{"formula": "tetragonal YSc2InN4", "sg": "No. 123", "xc": "SOGGA", "remark": "doubtful", "orientationally averaged effective hole mass (harmonic average) [m_0]": 0.545}
{"formula": "orthorhombic SrMgZn2F8", "sg": "No. 65", "xc": "r²SCAN", "remark": "doubtful", "orientationally averaged effective hole mass (harmonic average) [m_0]": 4.814}
{"formula": "tetragonal Zr2Ni2GaSb", "sg": "No. 122", "xc": "r²SCAN", "orientationally averaged effective hole mass (harmonic average) [m_0]": 0.790}
{"formula": "YAgSSe", "sg": "P21", "xc": "r²SCAN", "orientationally averaged effective hole mass (harmonic average) [m_0]": 0.565}
{"formula": "tetragonal BaSrZr2O6", "sg": "No. 121", "xc": "r²SCAN", "remark": "doubtful", "orientationally averaged effective hole mass (harmonic average) [m_0]": 2.505}
{"formula": "Na2TiSe3", "sg": "Imm2", "xc": "mTASK", "remark": "doubtful", "orientationally averaged effective hole mass (harmonic average) [m_0]": 1.366}
{"formula": "cubic MgTiRhAl", "sg": "No. 216", "xc": "LAK", "remark": "doubtful", "orientationally averaged effective hole mass (harmonic average) [m_0]": 0.978}
{"formula": "tetragonal Sr4MgTe5", "sg": "No. 139", "xc": "r²SCAN", "orientationally averaged effective hole mass (harmonic average) [m_0]": 0.443}
{"formula": "hexagonal disodium hexafluorotitanate", "sg": "No. 189", "xc": "TASK", "remark": "doubtful", "orientationally averaged effective hole mass (harmonic average) [m_0]": 6.107}
{"formula": "monoclinic K4AuI2Cl", "sg": "No. 10", "xc": "r²SCAN", "remark": "doubtful", "orientationally averaged effective hole mass (harmonic average) [m_0]": 2.138}
{"formula": "AgLiSn2Br6", "sg": "R3", "xc": "LDA", "orientationally averaged effective hole mass (harmonic average) [m_0]": 2.497}
{"formula": "monoclinic NaH2I", "sg": "No. 11", "xc": "PBEsol+D3", "remark": "doubtful", "orientationally averaged effective hole mass (harmonic average) [m_0]": 1.185}
{"formula": "monoclinic calcium disulphide", "sg": "No. 15", "xc": "r2SCAN+D3(BJ)-ATM", "remark": "doubtful", "orientationally averaged effective hole mass (harmonic average) [m_0]": 1.125}
{"formula": "trigonal Ga2AlPAs2", "sg": "No. 156", "xc": "r²SCAN", "orientationally averaged effective hole mass (harmonic average) [m_0]": 0.183}
{"formula": "rhombohedral Ir4SbAs3Se4", "sg": "No. 146", "xc": "WC", "orientationally averaged effective hole mass (harmonic average) [m_0]": 0.458}
{"formula": "tetragonal Ga4P2AsSb", "sg": "No. 115", "xc": "mBJ", "orientationally averaged effective hole mass (harmonic average) [m_0]": 0.221}
{"formula": "orthorhombic K3RbCl4F4", "sg": "No. 38", "xc": "GGA-PBEsol", "orientationally averaged effective hole mass (harmonic average) [m_0]": 3.266, "polycrystalline shear modulus in the Voigt-Reuss-Hill approximation [GPa]": 8.52, "polycrystalline Young's modulus (Hill) [GPa]": 22.75, "largest normal-mode wavenumber at the simulation cell's Brillouin-zone center [1/cm]": 434.2, "mixing enthalpy with respect to I4/mmm RbClF and I4/mmm KClF [meV per atom]": 4.003, "Poisson's ratio (Voigt–Reuss–Hill average)": 0.335}
{"formula": "orthorhombic RbTlInNbTe4", "sg": "No. 23", "xc": "r²SCAN", "remark": "doubtful", "orientationally averaged effective hole mass (harmonic average) [m_0]": 0.509}
{"formula": "rhombohedral B4P2AsSb", "sg": "No. 160", "xc": "vdW-DF2", "orientationally averaged effective hole mass (harmonic average) [m_0]": 0.320}
{"formula": "trigonal Cd2MnCl6", "sg": "No. 162", "xc": "rVV10", "remark": "doubtful", "orientationally averaged effective hole mass (harmonic average) [m_0]": 1.734}
{"formula": "cubic TaAlF6", "sg": "No. 225", "xc": "WC", "orientationally averaged effective hole mass (harmonic average) [m_0]": 0.949}
{"formula": "TlGeI3", "sg": "R-3", "xc": "r²SCAN", "orientationally averaged effective hole mass (harmonic average) [m_0]": 0.709, "single-crystal elastic constant C11 [GPa]": 9.18, "single-crystal elastic constant C12 [GPa]": 7.52, "single-crystal elastic constant C13 [GPa]": 5.86, "single-crystal elastic constant C33 [GPa]": 10.35}
{"formula": "Cs6OTe2", "sg": "P-3m1", "xc": "GGA-PBEsol", "remark": "doubtful", "orientationally averaged effective hole mass (harmonic average) [m_0]": 1.090}
{"formula": "triclinic PtGe3S4Se2Te2", "sg": "No. 1", "xc": "r2SCAN+D3(BJ)", "remark": "doubtful", "orientationally averaged effective hole mass (harmonic average) [m_0]": 0.605}
{"formula": "Ba2H2O2ClBr", "sg": "P3m1", "xc": "OFR2", "remark": "doubtful", "orientationally averaged effective hole mass (harmonic average) [m_0]": 3.857}
{"formula": "LaYTe2F2", "sg": "P2/m", "xc": "GGA-PBEsol", "orientationally averaged effective hole mass (harmonic average) [m_0]": 0.377, "polycrystalline shear modulus in the Voigt-Reuss-Hill approximation [GPa]": 16.45, "polycrystalline Young's modulus (Hill) [GPa]": 44.90, "largest normal-mode wavenumber at the simulation cell's Brillouin-zone center [1/cm]": 412.7, "Poisson's ratio (Voigt–Reuss–Hill average)": 0.365, "longitudinal sound velocity v_l (polycrystalline) [km s⁻¹]": 3.703}
{"formula": "triclinic NaLiCdSiS2Se2", "sg": "No. 1", "xc": "r²SCAN", "remark": "doubtful", "orientationally averaged effective hole mass (harmonic average) [m_0]": 1.250}
{"formula": "hexagonal In3AsO4", "sg": "No. 173", "xc": "GGA-PBEsol", "orientationally averaged effective hole mass (harmonic average) [m_0]": 0.527, "polycrystalline shear modulus in the Voigt-Reuss-Hill approximation [GPa]": 12.20, "polycrystalline Young's modulus (Hill) [GPa]": 28.74, "single-crystal elastic constant C11 [GPa]": 23.13, "single-crystal elastic constant C12 [GPa]": 4.68}
{"formula": "rhombohedral Ge3Sn2Se4Te", "sg": "No. 160", "xc": "r²SCAN", "orientationally averaged effective hole mass (harmonic average) [m_0]": 0.270}
{"formula": "tetragonal Mg2CdZnSe4", "sg": "No. 111", "xc": "MGGAC", "orientationally averaged effective hole mass (harmonic average) [m_0]": 0.504}
{"formula": "BaSrSb2O4Cl2", "sg": "Amm2", "xc": "r²SCAN", "orientationally averaged effective hole mass (harmonic average) [m_0]": 2.759, "largest normal-mode wavenumber at the simulation cell's Brillouin-zone center [1/cm]": 602.5, "mixing enthalpy with respect to Cmcm SrSbO2Cl and Cmcm BaSbO2Cl [meV per atom]": 4.476}
{"formula": "tetragonal FrNa2AsO4", "sg": "No. 121", "xc": "r2SCAN+D3(BJ)", "remark": "doubtful", "orientationally averaged effective hole mass (harmonic average) [m_0]": 1.362}